## cubic AlCu₂Mn (space group Fm-3m), on the lattice of MnNi2Al
hybrid DFT (HSE06) results
theoretical electronic band gap: 0.00 eV
measured: unstrained AlCu2Mn (Heusler, Fm-3m): band gap 0 eV (metallic, no gap)

## rhombohedral scandium(III) telluride (Sc₂Te₃) (space group R-3)
DFT (r2SCAN) results
heat of formation: -1.46 eV per atom